Calculated properties

According to PBE0-D3(BJ)/SMD//B3LYP-D4, the aqueous reaction H2O2 + AlCl2(PH2)(H2O) → H2O + AlCl2(OPH2)(H2O) (undissociated molecules at 1 mol/L in pure water, no explicit solvent) (remark: checked against only a few measurements) has a reaction free energy at 25 °C of -387.7 kJ mol⁻¹.
At the DLPNO-CCSD(T)/CBS//B3LYP-D4 plus ωB97M-V/SMD solvation level, the aqueous reaction Si(CH3)2(OSiH3)(CH=CH2) + H3PO4 → Si(CH3)2(CH=CH2)(OP(O)(OH)2) + SiH3(OH) (1 molar in pure water, molecules treated as undissociated, explicit solvent omitted) (remark: checked against only a few measurements) shows a reaction free energy at 25 °C of 1.5 kJ mol⁻¹.
At the PBE0-D3(BJ)/SMD//B3LYP-D4 level, the aqueous reaction H2O2 + H16GeOSi9 (SMILES [OH][Ge]12[SiH2][SiH]3[SiH2][SiH]([SiH2][SiH]([SiH2]3)[SiH2]1)[SiH2]2) → H2O + H16GeO2Si9 (SMILES [OH][Ge]12[O][SiH2][SiH]3[SiH2][SiH]([SiH2][SiH]([SiH2]3)[SiH2]1)[SiH2]2) (1 molar in pure water, molecules treated as undissociated, explicit solvent omitted) (remark: checked against only a few measurements) shows a reaction free energy at 25 °C of -400.2 kJ mol⁻¹.
At the ωB97M-V/C-PCM//B3LYP-D4 level, the aq. reaction producing HCl + Si(OH)₃(SiH₃) from HOCl + SiH(OH)₂(SiH₃) (1 molar in pure water, molecules treated as undissociated, explicit solvent omitted) (remark: checked against only a few measurements) shows a reaction free energy at 25 °C of -364.1 kJ mol⁻¹.
At the LC-ωPBE-D3(BJ)/SMD//B3LYP-D4 level, the aqueous reaction H2O + H12OSi6 (SMILES O[SiH]1[SiH2][SiH2][SiH2][SiH2][SiH2]1) → SiH(OH)2(SiH2SiH2SiH2SiH2SiH3) (1 molar in pure water, molecules treated as undissociated, explicit solvent omitted) (remark: checked against only a few measurements) shows a reaction free energy at 25 °C of -66.0 kJ mol⁻¹.
According to ωB97M-V/C-PCM//B3LYP-D4, the solution-phase reaction H₃PO₄ + Sn(OH)₃(OSnF₂(OH)) → SnF₂(OH)(OP(O)(OH)₂) + Sn(OH)₄ (solvent: water) (1 molar in pure water, molecules treated as undissociated, explicit solvent omitted) (remark: checked against only a few measurements) has a reaction free energy at 25 °C of -4.0 kJ mol⁻¹.
According to DLPNO-CCSD(T)/CBS//B3LYP-D4 plus ωB97M-V/SMD solvation, the transformation of Ta(O)(OH)₂(NHTa(O)(OH)₂) into Ta(O)(OH)₂(NH₂) and Ta(O)(OH)₂(OOH) by reaction with H₂O₂ under aqueous conditions (1 molar in pure water, molecules treated as undissociated, explicit solvent omitted) (remark: checked against only a few measurements) has a reaction free energy at 25 °C of -28.2 kJ mol⁻¹.
At the PBE0-D3(BJ)/SMD//B3LYP-D4 level, the aq. reaction producing GeH₄ + GeF₂(OH)₂ from H₂O + GeF₂(OH)(GeH₃) (1 molar in pure water, molecules treated as undissociated, explicit solvent omitted) (remark: checked against only a few measurements) shows a reaction free energy at 25 °C of 22.1 kJ mol⁻¹.
At the ωB97M-V/SMD//B3LYP-D4 level, the aqueous reaction H2O2 + Si(OH)3(Ge(GeH3)3) → H2O + Si(OH)3(OGe(GeH3)3) (undissociated molecules at 1 mol/L in pure water, no explicit solvent) (remark: checked against only a few measurements) shows a reaction free energy at 25 °C of -451.0 kJ mol⁻¹ and a reaction energy (electronic, no ZPE or thermal corrections) of -466.8 kJ mol⁻¹.
At the LC-ωPBE-D3(BJ)/SMD//B3LYP-D4 level, the transformation of Hf(OH)₃(NHHf(OH)₃) into Hf(OH)₃(NH₂) and Hf(OH)₄ by reaction with H₂O under aqueous conditions (1 molar in pure water, molecules treated as undissociated, explicit solvent omitted) (remark: checked against only a few measurements) shows a reaction free energy at 25 °C of -66.5 kJ mol⁻¹.
According to DLPNO-CCSD(T)/CBS//B3LYP-D4 plus ωB97M-V/SMD solvation, the aqueous reaction HOCl + SiH2(OH)(GeH3) → HCl + SiH2(OH)(OGeH3) (undissociated molecules at 1 mol/L in pure water, no explicit solvent) (remark: checked against only a few measurements) has a reaction free energy at 25 °C of -377.7 kJ mol⁻¹.
At the LC-ωPBE-D3(BJ)/SMD//B3LYP-D4 level, the aq. reaction producing SiF(OH)(OOH)(OSiH₃) + SiH₃(OH) from H₂O₂ + SiF(OH)(OSiH₃)₂ (1 molar in pure water, molecules treated as undissociated, explicit solvent omitted) (remark: checked against only a few measurements) shows a reaction free energy at 25 °C of 39.7 kJ mol⁻¹.
According to ωB97M-V/SMD//B3LYP-D4, the aqueous reaction HF + SiH2(NH2)(SiH3) → SiH2F(NH2) + SiH4 (undissociated molecules at 1 mol/L in pure water, no explicit solvent) (remark: checked against only a few measurements; the continuum hydrates HF too weakly) has a reaction free energy at 25 °C of -156.1 kJ mol⁻¹ and a reaction energy (electronic, no ZPE or thermal corrections) of -151.7 kJ mol⁻¹.
According to DLPNO-CCSD(T)/CBS//B3LYP-D4 plus ωB97M-V/SMD solvation, the reaction between H₃PO₄ and Zr(OH)(OSiH₃)₃ in aqueous solution giving Zr(OH)(OSiH₃)₂(OP(O)(OH)₂) and SiH₃(OH) (1 molar in pure water, molecules treated as undissociated, explicit solvent omitted) (remark: checked against only a few measurements) has a reaction free energy at 25 °C of -2.0 kJ mol⁻¹.
According to ωB97M-V/C-PCM//B3LYP-D4, the aqueous reaction HF + Al(OH)2(AsH2)(H2O) → AsH3 + AlF(OH)2(H2O) (undissociated molecules at 1 mol/L in pure water, no explicit solvent) (remark: checked against only a few measurements) has a reaction free energy at 25 °C of -138.8 kJ mol⁻¹.
According to ωB97M-V/SMD//B3LYP-D4, the aqueous reaction H2O + Sc(OH)2(OScCl2(H2O))(H2O) → ScCl2(OH)(H2O) + Sc(OH)3(H2O) (undissociated molecules at 1 mol/L in pure water, no explicit solvent) (remark: checked against only a few measurements) has a reaction free energy at 25 °C of 34.6 kJ mol⁻¹ and a reaction energy (electronic, no ZPE or thermal corrections) of 70.3 kJ mol⁻¹.